formula & space group & system & method & remark & result \\
\hline
C4 Si3 Ta1 & Amm2 & Ta-site Sc, substitution level 1/4 & PBEsol & - & substitution energy -1.3 eV \\
Nb1 S2 Se2 W1 & C2/m & two-dimensional structure, thickness of 2 layers & r²SCAN+D3(BJ) & - & work function 5.7 eV \\
MgMnBi2S4Cl2 & C2/m & (010) surface, 7.7 Å film & r²SCAN+rVV10 & not the ground state & electron affinity 3.9 eV \\
In2GaSb3 & C2/m & Sn substituting for Ga, 1 in 4 & HSE06 & doubtful & substitution energy 0.0 eV \\
calcium yttrium oxide CaY$_{2}$O$_{4}$ & Cmcm & - & r²SCAN & - & density 4.734 g/cm³; mean distance to the nearest neighbour 2.253 Å; lattice constant a 3.302 Å; lattice constant b 11.00 Å; lattice constant c 10.89 Å; mean distance from Ca to its 6 nearest neighbours 2.492 Å \\
NbMoCr$_{4}$ intermetallic & F$\bar{4}$3m & neutral vacant Cr site, 24-atom supercell & HSE06 & - & density of states within about 0.4 eV of the Fermi level 0.706 states/eV per atom \\
F1 Nb1 O4 Zr1 & P222$_{1}$ & O-site N (next to 1 Nb), substitution level 1/16 & r²SCAN & - & lattice constant a 4.151 Å; lattice constant b 6.211 Å; lattice constant c 7.275 Å; mean distance from the doped site to its nearest neighbour 1.878 Å; change in volume per atom 0.501 % \\
Ge1 La2 Si1 Zn2 & C2/m & - & r²SCAN+SOC & doubtful: it includes the strain energy of another functional's geometry & energy of mixing from LaZnSi and LaZnGe in the P63/mmc structure -0.822 meV/atom \\
pyrite-type IrO$_{2}$ & - & O-site Se, substitution level 1/16 & r²SCAN & - & density of states within about 0.4 eV of the Fermi level 0.564 states/eV per atom \\
LaSc5Al4 & P4/mmm & Sr substituting for La, 1 in 4 & PET-OMat-S (machine-learned potential) & - & substitution energy 0.8 eV \\
In8P5As3 & Cm & Pb substituting for In (site 5 of 6), 1 in 16 & r²SCAN+rVV10 & doubtful & substitution energy 1.5 eV \\
strontium nickel germanide SrNiGe$_{2}$ & R$\bar{3}$m & - & HSE06 & - & density of states within about 0.4 eV of the Fermi level 0.244 states/eV per atom \\